Calculated properties

r2SCAN with half a core hole run on InGaZnO₄ quenched into the amorphous state at 3 K ps⁻¹, O atom (neighbours Zn at 1.99 Å (which has 4 O), In at 2.04 Å (4 O), In at 2.10 Å (5 O); 2.31 Å from the defect) at an O vacancy (charge +2; the missing O was bonded to 2 In, 1 Ga and 1 Zn; nearest metals In at 2.3 Å, Zn at 2.4 Å, In at 2.4 Å, Ga at 2.7 Å and Zn at 3.2 Å), 1 eV broadening applied, energy calibrant: measured ZnO peak (remark: such values missed their lab check; a learned potential made the glass) finished: onset energy of the oxygen K-edge NEXAFS spectrum at the 0.25 Mb level = 530.35 eV, center of mass of the O K-edge XAS spectrum between 528 and 548 eV = 538.10 eV, oxygen K-edge absorption peak energy (1st of 4 peaks) = 532.8 eV, photon energy of O K-edge absorption peak 2 of 4 = 535.2 eV, oxygen K-edge NEXAFS peak position (3rd peak out of 4) = 537.9 eV, position of the 4th of 4 absorption peaks at the O K edge = 542.6 eV
r2SCAN with half a core hole run on amorphous Ga-Zn oxide (Ga:Zn = 5:1), O atom (neighbours Ga at 1.83 Å (which has 5 O), Ga at 1.84 Å (4 O), Zn at 2.11 Å (5 O)), defect-free, quenched sample 3, 1 eV broadening, energy scale calibrated to ZnO's measured peak (remark: such values missed their lab check; a learned potential made the glass) finished: onset energy of the oxygen K-edge NEXAFS spectrum at the 0.25 Mb level = 532.58 eV, center of mass of the O K-edge XAS spectrum between 528 and 548 eV = 538.92 eV, position of the only O K-edge absorption peak = 536.4 eV